First-principles data

* BiScBa2O6 (space group R-3, #148), +2% biaxial strain in (0001), no Poisson relaxation: SevenNet-0 (machine-learned potential) strain energy per atom 9.879 meV atom⁻¹, average in-plane stress (σ_xx + σ_yy)/2 (tensile > 0) 4.968 GPa
* 2H delafossite CuYO2, under biaxial strain of -1% in the (0001) plane: PBEsol strain energy per atom 1.868 meV atom⁻¹, average in-plane stress (σ_xx + σ_yy)/2 (tensile > 0) -2.011 GPa